Formula  Theory  Reaction enthalpy ΔHr (298 K) [kJ mol⁻¹]
reaction of Zn(C2H5)2 with CH3OH to form Zn(C2H5)(CH3O) and C2H6 in the gas phase  PW6B95-D3(BJ)//ωB97X-D3(BJ)  -74.0